Computed values

We ran vdW-DF-cx on tetragonal Cu5PdSn2 [I4/mmm] (remark: doubtful: it includes the strain energy of another functional's geometry) and found that its ΔE_mix vs. Pm-3m Pd3Sn and Pm-3m Cu3Sn is -10.86 meV atom⁻¹.